DFT results

When As2PS6 (P-31m, no. 162) is calculated with r2SCAN+D3(BJ), the formation enthalpy is -0.1 eV atom⁻¹.

We ran mBEEF on a gold dopant on a magnesium site (4-fold site) in MgV2O4 (R3m, no. 160) (1 in every 4 substituted) (remark: doubtful: it includes the strain energy of another functional's geometry) and found that its substitution energy is 6.7 eV.

When a two-dimensional (2D) nanosheet of PdZrWSe6 (Cm, no. 8) (1 layer thick) is calculated with rVV10, the cleaving energy is 0.5 J m-2.

We ran DFT (r2SCAN) on SrPbGeSe4 (Ama2, no. 40) and found that its crystallographic density Dx is 5.545 g/cm³, its mean nearest-neighbour distance is 2.547 Å, its a is 10.48 Å, its lattice parameter b is 10.47 Å, its c-axis lattice parameter is 7.462 Å and its Sr–neighbour distance averaged over the 8 closest atoms is 3.278 Å.

We ran DFT (LDA) on Bi substituting for Te (next to 1 Cd and 3 Hg) in Cd2HgZnTe4 (R3m) (1 in 16) (remark: doubtful: the moment doesn't fit the electron count, so bands are partly filled on this k-mesh) and found that its theoretical E_LUMO − E_HOMO is 0.000 eV.

When HgAs2 (P-3m1, no. 164) is calculated with DFT-PBEsol, the average volume per atom is 22 Å^3/atom.

We ran DFT-PBEsol on Zr4Co (010) (Ibam, no. 72) (12.6 Å thick film) and found that its density of states within about 0.2 eV of the Fermi energy is 1.401 states/eV per atom.

When the (100) surface of CaPd4In2 (P42/mnm) (11.7 Å film) is calculated with DFT-PBEsol, the work function Φ is 3.6 eV.

We ran AM05 on Ti2GaC MAX phase (11-20) (P6_3/mmc, no. 194) (4.6 Å thick film) and found that its work function Φ is 3.2 eV.

We ran r2SCAN+SOC on TiSiNbGe3 (100) (C2, no. 5) (6.4 Å thick film) and found that its theoretical band-gap energy is 0.0 eV.

When ScCuGe (P-62m) is calculated with DFT-PBEsol, the density of states within about 0.4 eV of the Fermi energy is 0.228 states/eV per atom.

When RhNiP (P4/nmm, no. 129) is calculated with DFT-PBEsol, the average volume per atom is 12 Å^3/atom.